Calculated properties

Ga4Al4AsSb7 (Cm) by PBEsol → bulk modulus B_0 54 GPa